GGA-PBEsol gives the (100) surface of TaNi3 in Pmmn (4.3 Å film) (remark: doubtful) a DOS within ~0.2 eV of E$_F$ of 0.765 states/eV per atom. rev-vdW-DF2 predicts that ZnTi4As4Se in I4/mmm has a DOS within ~0.2 eV of E$_F$ of 0.797 states/eV per atom. r²SCAN predicts that the (10-10) surface of ZrTi2C3 in P-3m1 (5.5 Å film) has a DOS within ~0.2 eV of E$_F$ of 0.755 states/eV per atom. GGA-PBE gives the MoNiSi(110) surface in F$\bar{4}$3m, #216 (t$_{film}$ = 5.9 Å) a DOS within ~0.2 eV of E$_F$ of 0.820 states/eV per atom, a spin polarization ratio near the Fermi energy of 42.41 % and a largest local spin magnetic moment μ$_{spin}$ of 0.779 Bohr magnetons. PBE+D3(BJ) gives the In$_3$Sr(0001) surface in P6$_3$/mmc, #194 (t$_{film}$ = 7.5 Å) (remark: doubtful) a DOS within ~0.2 eV of E$_F$ of 0.534 states/eV per atom. GGA-PBE gives the Pd$_2$GeSi(100) surface in Pmn2$_1$, #31 (t$_{film}$ = 3.5 Å) a DOS within ~0.2 eV of E$_F$ of 0.416 states/eV per atom. r²SCAN gives the B11 TiCu(110) surface (t$_{film}$ = 8.8 Å) a DOS within ~0.2 eV of E$_F$ of 0.714 states/eV per atom. r2SCAN+D3(BJ) gives a sheet of 3R-niobium disulfide (1-layer) a DOS within ~0.2 eV of E$_F$ of 0.926 states/eV per atom. GGA-PBE gives FeCoB$_2$ in P2$_1$/m, #11 a DOS within ~0.2 eV of E$_F$ of 0.646 states/eV per atom, a spin polarization ratio near the Fermi energy of -67.16 % and a largest local spin magnetic moment μ$_{spin}$ of 1.052 Bohr magnetons. r2SCAN+D3(BJ) gives a sheet of Zn$_3$SiSe in P3m1, #156 (thickness of 3 layers) a DOS within ~0.2 eV of E$_F$ of 0.161 states/eV per atom. GGA-PBE gives TiPdSi$_2$ in P2$_1$/m, #11 a DOS within ~0.2 eV of E$_F$ of 0.348 states/eV per atom. GGA-PBEsol predicts that the rock-salt yttrium antimonide(001) surface (t$_{film}$ = 12.2 Å) has a DOS within ~0.2 eV of E$_F$ of 0.130 states/eV per atom.